First-principles data

Compound & Case & Theory & Remark & Result \\
\hline
free-standing ZrO2 slab (parent phase: polar orthorhombic Pca21, orientation: (011), cation layers: 5) & c as the polar axis, unpassivated & HSE06 on r²SCAN+rVV10 geometries & not checked against measurements; it may have no barrier to the lower form; only metastable; the k-mesh can miss a band edge & ionization energy at the positive polar face 5.45 eV; ionization potential of the negatively polarized surface 6.88 eV; electron affinity (positive polarization face) 1.53 eV; electron affinity (negative polarization face) 2.97 eV; calculated band gap (counting any surface states) 3.92 eV \\
a free-standing (-111) film of 3 cation layers cut from monoclinic (P21/c) HfO2 & in-plane lattice relaxed, with areas as cut, bare & one-shot HSE06 on r²SCAN+rVV10 orbitals and geometries & not checked against measurements; the k-mesh can miss a band edge & ionization energy averaged over both surfaces 7.66 eV; electron affinity χ (two-surface average) 2.07 eV; calculated band gap (counting any surface states) 5.59 eV \\
free-standing Hf0.5Zr0.5O2 slab (parent phase: tetragonal P42/nmc, orientation: (110), cation layers: 6) & indices based on a 3.6 × 3.6 × 5.2 Å unit cell, layered Hf/Zr ordering, 1 adsorbed H2O per face, 26 Å² surface cell & HSE06 on r²SCAN+rVV10 geometries & this method missed its lab check; it may have no barrier to the lower form; sensitive to the arrangement of H; only metastable; the k-mesh can miss a band edge & ionisation potential from the bulk valence band maximum averaged over the two faces 7.91 eV \\
free-standing rutile (P42/mnm) TiO2(001) slab with 5 cation layers & uncovered surfaces & HSE06 on r²SCAN+rVV10 geometries & not checked against measurements; the k-mesh can miss a band edge & ionization energy averaged over both surfaces 6.79 eV; electron affinity χ (two-surface average) 3.36 eV; calculated band gap (counting any surface states) 3.44 eV \\
free-standing Hf0.5Zr0.5O2 slab (parent phase: tetragonal P42/nmc, orientation: (101), cation layers: 6) & indexed on a 3.6 × 3.6 × 5.2 Å cell, Hf and Zr in alternate planes, bare, doped with 1 La for Hf and 1 interstitial H per 45 Å² cell, dopants in the second cation layer & one-shot HSE06 on r²SCAN+rVV10 orbitals and geometries & not checked against measurements; the doped film is only metastable; the k-mesh can miss a band edge & ionization energy of the surface near the dopants 7.85 eV; E_vac − E_VBM at the far surface 7.84 eV; electron affinity of the surface near the dopants 2.53 eV; χ (surface far from the dopants) 2.53 eV; calculated band gap (counting any surface states) 5.31 eV \\
free-standing wz-AlN(0001) (bulk space group P6_3mc, thickness of 6 cation layers) & NH2⁻/H⁺ adsorbed on the positive/negative polar surface, 3 of each per 2×2 supercell of area 33 Å² & r²SCAN+rVV10 & the same calculation in HSE06 missed its lab check; sensitive to the arrangement of H; the k-mesh can miss a band edge & ionisation energy from the bulk band edge (polarisation's positive face) 5.82 eV; IE from the bulk valence band edge (P⁻ face) 4.26 eV \\
free-standing (0001) film of 6 cation layers cut from hexagonal (P-3m1) La2O3 & bare slab, Miller indices for a 3.9 × 3.9 × 6.1 Å cell & one-shot HSE06 on r²SCAN+rVV10 orbitals and geometries & this method missed its lab check; the k-mesh can miss a band edge & ionisation potential from the bulk valence band maximum averaged over the two faces 6.38 eV \\
a free-standing (101) film of 6 cation layers cut from rutile (P42/mnm) SnO2 & in-plane lattice relaxed, with areas as cut, bare & r²SCAN+rVV10 & not checked against measurements; the k-mesh can miss a band edge & ionization energy averaged over both surfaces 7.62 eV; electron affinity χ (two-surface average) 6.13 eV; calculated band gap (counting any surface states) 1.49 eV \\
a free-standing (-111) film of 6 cation layers cut from monoclinic (P21/c) ZrO2 & bare, doped with 1 Sr for Zr and 1 O vacancy per 44 Å² cell, dopants in the second cation layer & r²SCAN+rVV10 & not checked against measurements; the k-mesh can miss a band edge & ionization energy of the surface near the dopants 6.59 eV; E_vac − E_VBM at the far surface 6.76 eV; electron affinity of the surface near the dopants 2.79 eV; χ (surface far from the dopants) 2.96 eV; calculated band gap (counting any surface states) 3.80 eV \\
a free-standing (101) film of 6 cation layers cut from tetragonal (P42/nmc) Hf0.5Zr0.5O2 & indexed on a 3.6 × 3.6 × 5.2 Å cell, Hf and Zr in alternate planes, bare, doped with 1 Si for Hf per 45 Å² cell, dopants in the second cation layer & one-shot HSE06 on r²SCAN+rVV10 orbitals and geometries & not checked against measurements; the k-mesh can miss a band edge & ionization energy of the surface near the dopants 8.05 eV; E_vac − E_VBM at the far surface 7.89 eV; electron affinity of the surface near the dopants 2.46 eV; χ (surface far from the dopants) 2.30 eV; calculated band gap (counting any surface states) 5.59 eV \\
unsupported ultrathin film of alpha-phase Ga2O3 (corundum, R-3c) consisting of 6 cation layers parallel to (01-12) & bare slab, Miller indices for a 5.0 × 5.0 × 13.4 Å cell & r²SCAN+rVV10 & not checked against measurements; the k-mesh can miss a band edge & ionization energy averaged over both surfaces 6.92 eV; electron affinity χ (two-surface average) 4.09 eV; calculated band gap (counting any surface states) 2.83 eV \\